Calculated properties

According to DFT (r2SCAN), Ta4NiP [#124] has a minimum Ni–Ni interatomic distance of 2.46 Å, a minimum P–P interatomic distance of 2.46 Å and a nearest-neighbour Ta–Ni distance of 2.60 Å. According to r2SCAN+rVV10, BaGdCuTeSe2 [#63] has a highest spin moment in any atom-centred sphere of 6.99 Bohr magnetons and an energy difference E_non-AM − E_AM between the most stable non-altermagnetic and altermagnetic orders of -0.3 meV per magnetic atom. According to DFT (r2SCAN), Cs2AgF4 [Cmce] has a linear pressure coefficient of E_g of -106 meV/GPa, a calculated ∂E_g/∂(ln V) of 3.25 eV, a calculated rate of change of the minimum vertical gap with the natural logarithm of volume of 4.08 eV, a d ln M/d ln V of 0.11 and a B of 30.5 GPa. At the DFT (r2SCAN) level, La2Mg3Sn2 [#12] shows a plasma frequency of 2.69 eV, an rms band velocity at the Fermi level of 3.37 ×10⁵ m/s, a ρ_0λ product of 25.0 ×10⁻¹⁶ Ω m², an ω_p,min of 2.24 eV, a maximum plasma energy ħω_p of 3.12 eV and a ρλ along the most favorable axis of 18.9 ×10⁻¹⁶ Ω m².